DFT results

Q: What does r²SCAN+SOC + Boltzmann transport with a constant mean free path give for C14 SrMg2 in P63/mmc (r2SCAN structure) (remark: the same calculation in r2SCAN missed its lab check)?
A: The 295 K Hall concentration (unsigned, from the mean Hall coefficient) is 0.806 ×10²² cm⁻³ and the μ_H/λ at 295 K (mean free path λ in nm) is 3.80 cm²/(V s).

Q: What does r²SCAN + Boltzmann transport with a constant mean free path give for the K-Hg compound KHg in No. 2 (r2SCAN structure, axes a < b < c) (remark: this method missed its lab check; the bands' parts of the mean Hall coefficient nearly cancel, so unequal scattering could change even its sign; so anisotropic that a polycrystal's value can lie far from the mean)?
A: The 295 K Hall concentration (unsigned, from the mean Hall coefficient) is 2.30 ×10²² cm⁻³ and the μ_H/λ at 295 K (mean free path λ in nm) is 0.669 cm²/(V s).